Computed values

Q: What does r2SCAN meta-GGA give for LiCoPd2Be14 (P3m1) (spin-orbit: if heavy)?
A: The resistivity at 300 K of a square wire 8 nm wide in r2SCAN, with any correction for spin-orbit coupling is 31.3 μΩ cm.

Task: estimate the r2SCAN meta-GGA result for Ba4O3 (R-3m).
Answer: resistivity at 300 K of a square wire 8 nm wide in r2SCAN, with any correction for spin-orbit coupling 87.7 μΩ cm, Drude lifetime of the electrons at 300 K in r2SCAN, with any correction for spin-orbit coupling 10.4 fs, phonon-limited resistivity at 77 K by Ziman's formula in r2SCAN, with any correction for spin-orbit coupling 14.65 μΩ cm, plasma energy in r2SCAN 2.38 eV, rise of the phonon-limited resistivity with temperature at 300 K in r2SCAN, with any correction for spin-orbit coupling 0.359 % per K and ratio of the highest to the lowest resistivity by direction in r2SCAN, with any correction for spin-orbit coupling 3.23

Q: What does r2SCAN meta-GGA give for Sc2AlSi2 (P4/mbm) (spin-orbit: if heavy)?
A: The resistivity at 300 K of a square wire 8 nm wide in r2SCAN, with any correction for spin-orbit coupling is 44.6 μΩ cm.

Task: estimate the r2SCAN meta-GGA result for ScZr2N3 (I4/mmm) (spin-orbit: if heavy).
Answer: resistivity at 300 K of a square wire 8 nm wide in r2SCAN, with any correction for spin-orbit coupling 22.8 μΩ cm

Q: What does r2SCAN meta-GGA give for LiMg2In3 (P4/mmm) (spin-orbit: if heavy)?
A: The resistivity at 300 K of a square wire 8 nm wide in r2SCAN, with any correction for spin-orbit coupling is 11.9 μΩ cm.

Q: What does r2SCAN meta-GGA give for Y3C12As2 (P-3m1) (spin-orbit: if heavy)?
A: The resistivity at 300 K of a square wire 8 nm wide in r2SCAN, with any correction for spin-orbit coupling is 29.8 μΩ cm.

Q: What does r2SCAN meta-GGA give for In2PS (P-6m2) (spin-orbit: if heavy)?
A: The resistivity at 300 K of a square wire 8 nm wide in r2SCAN, with any correction for spin-orbit coupling is 58.0 μΩ cm.

Q: What does r2SCAN meta-GGA give for Sc2NSe (P6_3/mmc) (spin-orbit: if heavy)?
A: The resistivity at 300 K of a square wire 8 nm wide in r2SCAN, with any correction for spin-orbit coupling is 35.3 μΩ cm.

Task: estimate the r2SCAN meta-GGA result for Sc2AsSe (P4/mmm) (spin-orbit: if heavy).
Answer: resistivity at 300 K of a square wire 8 nm wide in r2SCAN, with any correction for spin-orbit coupling 29.2 μΩ cm

Task: estimate the r2SCAN meta-GGA result for Na5Ca2LaN2 (R-3m) (spin-orbit: if heavy).
Answer: resistivity at 300 K of a square wire 8 nm wide in r2SCAN, with any correction for spin-orbit coupling 15.5 μΩ cm

Q: What does r2SCAN meta-GGA give for Ni2AlSi3 (I-42d)?
A: The resistivity at 300 K of a square wire 8 nm wide in r2SCAN, with any correction for spin-orbit coupling is 18.9 μΩ cm, the Drude lifetime of the electrons at 300 K in r2SCAN, with any correction for spin-orbit coupling is 23.6 fs, the phonon-limited resistivity at 77 K by Ziman's formula in r2SCAN, with any correction for spin-orbit coupling is 0.44 μΩ cm, the plasma energy in r2SCAN, with any correction for spin-orbit coupling is 6.12 eV, the rise of the phonon-limited resistivity with temperature at 300 K in r2SCAN, with any correction for spin-orbit coupling is 0.423 % per K and the ratio of the highest to the lowest resistivity by direction in r2SCAN, with any correction for spin-orbit coupling is 1.04.

Q: What does r2SCAN meta-GGA give for RuRh3In4 (Im-3m) (spin-orbit: if heavy)?
A: The resistivity at 300 K of a square wire 8 nm wide in r2SCAN, with any correction for spin-orbit coupling is 44.9 μΩ cm.

Task: estimate the r2SCAN meta-GGA result for Sc3B3N (P-3m1) (spin-orbit: if heavy).
Answer: resistivity at 300 K of a square wire 8 nm wide in r2SCAN, with any correction for spin-orbit coupling 33.4 μΩ cm

Task: estimate the r2SCAN meta-GGA result for ScGa2Al (P4/mmm) (spin-orbit: if heavy).
Answer: resistivity at 300 K of a square wire 8 nm wide in r2SCAN, with any correction for spin-orbit coupling 26.5 μΩ cm

Q: What does r2SCAN meta-GGA give for NbMo4Ge10 (I4/mmm) (spin-orbit: if heavy)?
A: The resistivity at 300 K of a square wire 8 nm wide in r2SCAN, with any correction for spin-orbit coupling is 43.1 μΩ cm.

Q: What does r2SCAN meta-GGA give for Nb2BC (Cmcm) (spin-orbit: if heavy)?
A: The resistivity at 300 K of a square wire 8 nm wide in r2SCAN, with any correction for spin-orbit coupling is 37.7 μΩ cm.

Task: estimate the r2SCAN meta-GGA result for Sc3TiB8 (P6/mmm) (spin-orbit: if heavy).
Answer: resistivity at 300 K of a square wire 8 nm wide in r2SCAN, with any correction for spin-orbit coupling 21.2 μΩ cm

Q: What does r2SCAN meta-GGA give for La3CuO (Pnma) (spin-orbit: if heavy)?
A: The resistivity at 300 K of a square wire 8 nm wide in r2SCAN, with any correction for spin-orbit coupling is 151.6 μΩ cm.

Q: What does r2SCAN meta-GGA give for Mg2AlB4O (R-3m)?
A: The resistivity at 300 K of a square wire 8 nm wide in r2SCAN, with any correction for spin-orbit coupling is 10.3 μΩ cm, the Drude lifetime of the electrons at 300 K in r2SCAN, with any correction for spin-orbit coupling is 48.0 fs, the phonon-limited resistivity at 77 K by Ziman's formula is 0.11 μΩ cm, the plasma energy in r2SCAN, with any correction for spin-orbit coupling is 4.10 eV, the rise of the phonon-limited resistivity with temperature at 300 K in r2SCAN, with any correction for spin-orbit coupling is 0.621 % per K and the ratio of the highest to the lowest resistivity by direction in r2SCAN, with any correction for spin-orbit coupling is 1183.47.

Q: What does r2SCAN meta-GGA give for Al2B3 (R-3m)?
A: The resistivity at 300 K of a square wire 8 nm wide in r2SCAN, with any correction for spin-orbit coupling is 15.8 μΩ cm, the Drude lifetime of the electrons at 300 K in r2SCAN, with any correction for spin-orbit coupling is 12.9 fs, the phonon-limited resistivity at 77 K by Ziman's formula in r2SCAN, with any correction for spin-orbit coupling is 0.42 μΩ cm, the plasma energy in r2SCAN, with any correction for spin-orbit coupling is 7.50 eV, the rise of the phonon-limited resistivity with temperature at 300 K in r2SCAN, with any correction for spin-orbit coupling is 0.486 % per K and the ratio of the highest to the lowest resistivity by direction in r2SCAN, with any correction for spin-orbit coupling is 1.75.

Q: What does r2SCAN meta-GGA give for FeCoAlSi (F-43m) (spin-orbit: if heavy)?
A: The resistivity at 300 K of a square wire 8 nm wide in r2SCAN, with any correction for spin-orbit coupling is 59.9 μΩ cm.

Q: What does r2SCAN meta-GGA give for Ca3N (R-3c) (spin-orbit: if heavy)?
A: The resistivity at 300 K of a square wire 8 nm wide in r2SCAN, with any correction for spin-orbit coupling is 18.1 μΩ cm.

Q: What does r2SCAN meta-GGA give for Sc4As3S (Cmmm)?
A: The resistivity at 300 K of a square wire 8 nm wide in r2SCAN, with any correction for spin-orbit coupling is 32.0 μΩ cm, the Drude lifetime of the electrons at 300 K in r2SCAN, with any correction for spin-orbit coupling is 19.3 fs, the phonon-limited resistivity at 77 K by Ziman's formula in r2SCAN, with any correction for spin-orbit coupling is 1.59 μΩ cm, the plasma energy in r2SCAN, with any correction for spin-orbit coupling is 3.90 eV, the rise of the phonon-limited resistivity with temperature at 300 K in r2SCAN, with any correction for spin-orbit coupling is 0.391 % per K and the ratio of the highest to the lowest resistivity by direction in r2SCAN, with any correction for spin-orbit coupling is 1.05.

Task: estimate the r2SCAN meta-GGA result for NbN (P-62m) (spin-orbit: if heavy).
Answer: resistivity at 300 K of a square wire 8 nm wide in r2SCAN, with any correction for spin-orbit coupling 33.6 μΩ cm